When CH3CH(CH2)CH3 transfer from adsorbed Al(CH3CH(CH2)CH3)3 to the Al/Ni-terminated NiAl(110) surface to leave adsorbed Al(CH3CH(CH2)CH3)2 is calculated with harmonic transition-state theory on r2SCAN+rVV10//rev-vdW-DF2 (remark: the same calculation in rev-vdW-DF2 missed its lab check on barriers), the log10 of the rate constant of the forward reaction in s⁻¹ at 200 °C is 12.0, the log10 of the rate constant of the forward reaction in s⁻¹ at 300 °C is 12.1, the log10 of the rate constant of the forward reaction in s⁻¹ at 400 °C is 12.1, the log10 of the site-normalized backward rate constant in s⁻¹ at unit coverages, 300 °C is 7.5 and the log10 of the probability of reaction per surface impingement from the gas at 300 °C is 0.0.
We ran r2SCAN+rVV10 on the etch step (*O)SiF3 + HCl(g) → *OH + SiClF3(g) (HCl breaking the last Si-O back bond; once the site has reacted with 1 HF) on amorphous SiO2 with 4.1 F per nm² (at the Si that starts bonded to F at 1.56, F at 1.57, F at 1.57 and O at 1.61 Å, whose 1.61 Å bond breaks, 1.45 nm² cell) (remark: one edge is a state of the slab's back; one patch of a glass that a learned potential made; one site of one small amorphous model; the surface is metastable, as it has a lower form) and found that its lowest unoccupied orbital energy ε_LUMO of the slab relative to E_vac (post-step, any volatile product removed) is -2.52 eV.
When Sc/V co-substituted Pca2₁ ZrO2 (Sc on 6.25% of cation sites, V on 6.25% of cation sites) (unstressed, disorder represented by a single Zr28Sc2V2O64 quasirandom cell) is calculated with r2SCAN+rVV10, the ECN of Sc is 6.3, the average bond distance of Sc to its bonded neighbors is 2.138 Å, the ECN of Zr is 6.4, the average bond distance of Zr to its bonded neighbors is 2.132 Å, the ECN of V is 4.7 and the average bond distance of V to its bonded neighbors is 1.840 Å.
We ran PBEsol on wurtzite-type ZnO with calcium substituted on 8.33% of the cation sites (film orientation (0001), 0% biaxial strain, Zn44Ca4O48 simulation cell, one quasi-random structure) (remark: not checked against measurements) and found that its κ⊥ (static, perpendicular to c, fixed strain) is 9.56 and its ε33^S (static) is 10.71.
When MoOI2 on Si-terminated hexagonal MoSi2(10-11) is calculated with rev-vdW-DF2, the shortest Mo–Si bond length between adsorbate and surface is 2.40 Å, the shortest bond between an Mo atom of the adsorbate and an Mo atom of the surface is 2.55 Å, the shortest I–Si bond length between adsorbate and surface is 2.77 Å, the shortest O–Si bond length between adsorbate and surface is 1.72 Å, the shortest O–Mo bond length between adsorbate and surface is 2.16 Å and the max. Mo-I bond length (adsorbate) is 2.85 Å.
We ran rev-vdW-DF2 on r2SCAN+rVV10 geometries on one Au atom on free-standing monolayer 1T-PtSe2 with two Se vacancies, one in each face and as close as they can be (remark: the same calculation in r2SCAN+rVV10 missed its lab check) and found that its −ΔE_ads at the most stable site, relative to the free atom is 3.50 eV, its ETS (through-sheet penetration, free atom = 0) is -1.68 eV, its energy relative to an adatom on the pristine sheet at its deepest site is -2.11 eV and its transition-state energy for passing through the sheet, relative to an adatom on the pristine sheet is -0.29 eV.
We ran HSE06 on a Ti-for-Hf substitution in monoclinic HfO2 (P21/c) (charge +1, spin 1/2, about C1 symmetry, nucleus: O with 3 Hf at 2.03 to 2.18 Å, 2.76 Å from the atom with the most spin) and found that its isotropic ¹⁷O hyperfine constant A_iso is -7.25 MHz, its electron–nuclear dipolar coupling constant T for ¹⁷O (A∥ = A_iso + 2T) is -6.94 MHz, its atomic spin population (Voronoi partitioning) is 0.038 electrons, its l = 0 projected spin population in the atom's PAW sphere is 0.001 electrons and its Np↑ − Np↓ in the atom's PAW sphere is 0.036 electrons.
When the reaction Hf(MeCp)2Me(OMe) → Hf(MeCp)2(OMe)* + Me* (Hf(MeCp)2Me(OMe) = methoxo(methyl)bis(methylcyclopentadienyl)hafnium) at a full inhibitor layer of aniline (bound by aniline → C6H6N* + ½ H2; 5.4 per nm²), less one molecule per cell, on bare Cu(111) slab (cell footprint 1.48 nm², gas pressure set to 10 Pa) is calculated with transition-state theory on rev-vdW-DF2//r2SCAN+rVV10 (remark: not checked against measurements; a lower path may exist; a surface atom is drawn up, over an unknown barrier; from a constrained structure, not a true saddle; with estimated vibrations), the log10 of the first-order rate constant for reaction of the adsorbed species, in s⁻¹, at 250 °C is -11.2.
When a single Rh adatom on Si0.5Ge0.5(100)-(2×1), with one H on each dimer atom (surface reaction allowed) is calculated with PBEsol (remark: the same calculation in r2SCAN+rVV10 missed its lab check; an atom lies within the surface; it reacts with the surface, and a lower structure may well be missing), the energy required to remove the adatom from the surface to vacuum as a free atom is 5.95 eV.
When MgCp2 adsorbed on bare TiN(100) (0.86 intact molecules per nm²) is calculated with r2SCAN+rVV10 (remark: the program warned about an electronic state), the shortest bond from adsorbate C to surface Ti is 2.96 Å and the largest change in magnesium-carbon bond length on adsorption is 0.016 Å.
We ran a collision-limit estimate on PBE0-D3(BJ) on the gas-phase reaction CuCp(CNMe) → CuCp + CNMe (CNMe: methyl isocyanide) (remark: not checked against measurements) and found that its log10(k∞,max/s⁻¹) at 200 °C is -7.5, its log10(k∞,max/s⁻¹) at 300 °C is -3.2 and its log10(k∞,max/s⁻¹) at 400 °C is -0.2.
When the gas-phase dissociative electron attachment e⁻ + BMe2(NEtMe) → BMe2⁻ + NEtMe is calculated with B2GP-PLYP-D3(BJ)//ωB97X-D3(BJ) (remark: not checked against measurements), the thermochemical threshold Eth(0 K) is 5.25 eV.
When a C atom (bonded to 3 H and O) of intact adsorbed MeOH on Co(0001) (clean surface) (adsorption density 1.19 nm⁻²) is calculated with PBEsol ΔSCF on r2SCAN+rVV10 geometries (remark: not checked against measurements), the core-level C 1s binding-energy shift (relative to C bonded to 3 H and O in gaseous MeOH, after adding the adsorbate-free surface's work function) is -1.18 eV.
We ran HISS on interstitial H near the interface of Al2O3 on As-terminated In0.5Ga0.5As(001) (1.2 Å into the In0.5Ga0.5As from interface 2, the lower As-terminated (001) face of In0.5Ga0.5As against Al2O3, bonded to 1 As at charge +1, bonded to 1 As at charge -1, Fermi level at the VBM of In0.5Ga0.5As, against H2 molecules) (remark: one site in one model; includes a wider rearrangement of the stack; not checked against measurements) and found that its E^f (q = -1) is 0.68 eV.
We ran ωB97X-D3(BJ) on gaseous Mo(PF3)2⁻ (doublet, anion of: bis(trifluorophosphine)molybdenum) and found that its zero-point energy correction is 0.550 eV.
We ran ωB97M-V//ωB97X-D3(BJ) on the dissociation of BF⁺ in vacuum into a neutral boron atom and a singly charged fluorine cation (remark: not checked against measurements) and found that its 0 K dissociation energy is 14.23 eV.
When HCO(ads) → CO(ads) + H(ads) on the Mo(111) surface is calculated with harmonic transition-state theory on RPBE//rev-vdW-DF2, the log10 of the rate constant of the forward reaction in s⁻¹ at 200 °C is 12.7, the log10 of the rate constant of the forward reaction in s⁻¹ at 300 °C is 12.8, the log10 of the rate constant of the forward reaction in s⁻¹ at 400 °C is 12.8 and the log10 of the site-normalized backward rate constant in s⁻¹ at unit coverages, 300 °C is 6.8.
We ran scalar-relativistic ωB97M-V on an isolated K⁰–Bi⁰ atom pair (lowest electronic state found, head-on collision, vs. center-of-mass energy) (remark: not checked against measurements; lacks spin-orbit coupling, which matters here) and found that its distance of closest approach at 1 eV is 2.405 Å, its distance of closest approach at 3 eV is 2.160 Å, its distance of closest approach at 10 eV is 1.821 Å, its distance of closest approach at 30 eV is 1.515 Å and its distance of closest approach at 100 eV is 1.185 Å.
We ran ωB97M-V//r2SCAN+rVV10 with a CCSD(T) cluster correction on the etch step (*Si)SiCl3 → *SiCl + SiCl2(g) (SiCl2 leaving; once the site has reacted with 2 Cl2) on Si(100)-(2×1):Cl with one Cl on each dimer atom (1.18 nm² surface cell) (remark: not checked against measurements; includes the strain of a crowded layer) and found that its ΔE_rxn before desorption of the products is 0.73 eV.
We ran HSE06 on Ca on Ga's site in wurtzite GaN (P63mc) (in its lowest form at each charge) (remark: a charge isn't stable at this strain; not checked against measurements) and found that its formation energy at -2% (001) biaxial strain relative to the unstrained crystal, charge state +1, Fermi level at the valence band maximum is 535 meV, its formation energy at +2% (001) biaxial strain relative to the unstrained crystal, charge state +1, Fermi level at the valence band maximum is -444 meV and its strain-induced shift in formation energy for the lowest-energy defect orientation, uniaxial stress along [100], -1% strain, q = +1, EF = E_VBM is 125 meV.
We ran rev-vdW-DF2 on Be_B defect in a freestanding h-BN monolayer (remark: depends on the cell's size; such values missed their lab check) and found that its (+1/0) charge transition level above the VBM is -0.48 eV and its position of the +1/0 defect transition level relative to E_vac is -6.45 eV.
When wurtzite-type GaN with lanthanum substituted on 8.33% of the cation sites (film orientation (0001), -3% biaxial strain, Ga44La4N48 simulation cell, one quasi-random structure) is calculated with PBEsol (remark: not checked against measurements), the κ⊥ (static, perpendicular to c, fixed strain) is 11.18 and the ε33^S (static) is 12.84.
When an isolated pair of neutral N and Xe atoms (lowest electronic state found, head-on collision, by centre-of-mass energy) is calculated with scalar-relativistic r2SCAN (remark: not checked against measurements), the distance of closest approach at 1 eV is 2.301 Å, the distance of closest approach at 3 eV is 1.746 Å, the distance of closest approach at 10 eV is 1.431 Å, the distance of closest approach at 30 eV is 1.194 Å, the distance of closest approach at 100 eV is 0.934 Å and the distance of closest approach at 300 eV is 0.682 Å.
We ran CCSD(T)//ωB97X-D3(BJ) on the process HfF(OH)3(g) + e⁻ → Hf(OH)3(g) + F⁺(g) + 2e⁻ (remark: not checked against measurements) and found that its thermochemical threshold Eth(0 K) is 24.26 eV.